Calculated properties

BaPt₃Cu₂ (space group P6/mmm), neutral interstitial hydrogen, 36-atom cell
functional: optB88-vdW
density of states N(E) averaged over approximately EF ± 0.4 eV: 0.510 states/eV per atom

Nb4VRu (space group P4/mmm), Cu substituting for Ru, 1 in 4
functional: HSE06
density of states N(E) averaged over approximately EF ± 0.4 eV: 0.797 states/eV per atom